Relaxed structures from a DFT study of Al on Hf's site next to Ta on Hf's site in HfO2 (P21/c)

They can include metastable forms, forms that only their symmetry keeps from distorting, and reference structures, such as a clean host or a free molecule. Many lattices were held, and may come from another functional. Learned potentials proposed many of the starting structures, and made any amorphous part.

A supercell with the defect (1 Al, 46 Hf, 96 O and 1 Ta atoms, charge -1, net moment 1 μB), relaxed in HSE06:
144
Lattice="-4.2489 10.3633 -5.2169 4.2489 10.3633 5.2169 11.0918 -5.1816 -5.2374" pbc="T T T"
Al 7.877 5.299 -8.732
O 6.266 6.438 -8.045
O 6.716 3.864 -7.727
O 6.649 9.007 -7.721
O 8.498 0.902 -7.064
O 8.495 6.018 -7.06
O 3.395 6.078 -7.052
O 8.495 11.244 -7.046
Hf 5.128 4.981 -6.794
Hf 5.088 10.137 -6.756
Hf 7.332 7.52 -6.367
Hf 7.318 2.379 -6.32
Hf 2.192 7.549 -6.3
O 8.948 -1.631 -6.002
O 3.921 3.483 -6.03
O 9.034 3.459 -6.005
O -1.197 8.647 -6.014
O 9.03 8.636 -6.044
O 3.896 8.655 -6.008
O 10.594 -3.763 -5.549
O 5.751 1.261 -5.351
O 10.853 1.258 -5.35
O 10.857 6.444 -5.352
O 5.752 6.453 -5.382
O 5.764 11.639 -5.354
O 10.865 11.662 -5.356
O 0.627 6.431 -5.337
O 0.611 11.602 -5.339
O 6.224 3.934 -5.113
O 1.105 9.1 -5.099
O 6.217 9.117 -5.118
O 8.06 1.707 -4.428
O 2.944 6.877 -4.423
O 8.056 6.888 -4.45
O -2.316 11.932 -4.408
O 2.939 12.069 -4.434
O 8.086 12.108 -4.442
Hf 9.793 -2.425 -4.159
Hf 4.658 2.807 -4.156
Hf 9.762 7.989 -4.156
Hf 9.771 2.803 -4.14
Hf -0.483 8.011 -4.121
Hf 4.662 7.991 -4.149
Hf -0.587 13.09 -4.146
Hf 4.65 13.174 -4.15
Hf 9.837 13.252 -4.146
Hf 6.892 0.203 -3.7
Hf 11.972 0.206 -3.715
Hf 1.749 5.389 -3.69
Hf 6.875 5.401 -3.706
Hf 11.998 5.406 -3.702
Hf 1.756 10.576 -3.7
Hf 6.894 10.604 -3.728
Hf 11.984 10.595 -3.707
Hf 6.875 15.769 -3.699
O 8.588 -0.891 -3.396
O 3.455 4.276 -3.392
O 8.587 4.299 -3.41
O -1.669 9.466 -3.374
O 3.468 9.477 -3.408
O 8.592 9.494 -3.432
O 3.455 14.663 -3.411
O 8.58 14.664 -3.409
O 5.315 11.699 -2.753
O 5.316 1.328 -2.738
O 10.434 1.33 -2.734
O 0.197 6.515 -2.726
O 5.306 6.504 -2.742
O 10.424 6.515 -2.744
O 0.186 11.68 -2.73
O 10.428 11.718 -2.74
O 5.305 16.873 -2.73
O 5.781 -1.345 -2.501
O 0.639 3.813 -2.495
O 5.775 3.843 -2.494
O 10.909 3.85 -2.5
O 0.672 9.026 -2.49
O 5.783 9.026 -2.507
O 10.888 9.037 -2.511
O 0.647 14.202 -2.493
O 5.772 14.218 -2.505
O 2.525 0.871 -1.863
O 7.62 0.876 -1.815
O 2.492 6.036 -1.8
O 7.624 6.061 -1.833
O 12.749 6.088 -1.849
O 2.508 11.245 -1.825
O 7.623 11.246 -1.84
O 2.486 16.436 -1.822
Hf 4.216 -0.222 -1.544
Hf -0.899 4.949 -1.518
Hf 4.182 4.912 -1.508
Hf 9.336 4.964 -1.538
Hf -0.892 10.135 -1.52
Hf 4.223 10.144 -1.54
Hf 9.332 10.15 -1.542
Hf -0.887 15.332 -1.524
Hf 4.203 15.337 -1.534
Hf 1.246 2.255 -1.067
Hf 6.427 2.368 -1.085
Hf 11.598 2.387 -1.087
Hf 1.323 7.55 -1.081
Hf 6.429 7.541 -1.096
Hf 11.563 7.565 -1.093
Hf 1.321 12.738 -1.095
Hf 6.455 12.748 -1.107
Hf 1.33 17.953 -1.076
O 2.976 3.413 -0.774
O 8.141 3.477 -0.801
O 13.34 3.502 -0.815
O 8.141 8.648 -0.818
O 3.034 8.653 -0.791
O 3.03 13.839 -0.805
O 4.891 11.622 -0.154
O 4.863 6.415 -0.126
O 9.976 6.437 -0.132
O 0.226 3.932 0.121
O 5.295 3.887 0.119
O 10.469 3.931 0.103
O 0.253 9.103 0.13
O 5.346 9.093 0.111
O 10.441 9.11 0.104
O 0.23 14.308 0.117
O 5.35 14.286 0.105
O 0.262 19.648 0.181
O 2.067 6.894 0.805
O 7.175 6.876 0.778
O 12.27 6.909 0.786
O 2.074 12.077 0.78
O 7.205 12.066 0.757
O 2.07 17.266 0.789
Hf 3.776 7.992 1.09
Hf 8.892 7.977 1.063
Hf 3.786 13.173 1.073
Hf 5.977 5.376 1.514
Hf 6.018 10.58 1.499
O 2.58 4.276 1.822
O 2.635 9.508 1.84
O 7.718 9.463 1.796
O 2.594 14.664 1.809
O 4.44 11.661 2.421
O 4.433 6.516 2.485
O 4.906 9.041 2.735
Ta 3.386 10.193 3.702
